Computed values

## Si vacancy near the interface of SiO2 on the (0001) and (000-1) faces of 4H-SiC, 5.8 Å into the 4H-SiC from interface 1, the Si face, (0001), of 4H-SiC against SiO2, at a site bonded to 4 C
HSE results
remark: one site in one model; the defect moves or rebonds away from this site; this method missed its lab check
optical transition level for charge +2 → +1 above EV of 4H-SiC: 1.70 eV
relaxation energy after the vertical transition from charge +2 to +1: 0.35 eV
optical transition level for charge +1 → +2 above EV of 4H-SiC: 0.99 eV
relaxation energy after the vertical transition from charge +1 to +2: 0.36 eV
ΔQ (+2/+1): 0.8 amu^½ Å